Simulation summary

| Compound | Symmetry | Functional | Remark | Result |
|---|---|---|---|---|
| lanthanum yttrium sulfide | #63 | r2SCAN | - | reaction energy for loss of solid sulfur 2.29 eV per S atom; weight loss as sulfur in the first decomposition step 2.5 % |
| Na2MgSc2S5 | #160 | r2SCAN+rVV10 | the crystal is unstable | reaction energy for loss of solid sulfur 3.08 eV per S atom |
| InNbS2 | P-6m2 | r2SCAN+rVV10 | the crystal is unstable | reaction energy for loss of solid sulfur 1.35 eV per S atom |
| In3GaS4 | #11 | r2SCAN | the crystal is unstable | reaction energy for loss of solid sulfur 1.34 eV per S atom |
| K2SnS2 | #11 | r2SCAN+rVV10 | the crystal is unstable | reaction energy for loss of solid sulfur 0.43 eV per S atom |
| LaLuS3 | #63 | r2SCAN | - | reaction energy for loss of solid sulfur 2.59 eV per S atom; weight loss as sulfur in the first decomposition step 2.0 % |
| Ra3TiS5 | #140 | r2SCAN+rVV10 | - | reaction energy for loss of solid sulfur 2.24 eV per S atom; weight loss as sulfur in the first decomposition step 3.6 % |
| HfSnSeS2 | #62 | r2SCAN+rVV10 | the crystal is unstable | reaction energy for loss of solid sulfur 1.25 eV per S atom |
| BaSnS2 | #15 | r2SCAN+rVV10 | the crystal is unstable | reaction energy for loss of solid sulfur 1.04 eV per S atom |
| sulvanite (Cu3VS4) | - | r2SCAN | - | reaction energy for loss of solid sulfur 1.01 eV per S atom; weight loss as sulfur in the first decomposition step 23.1 % |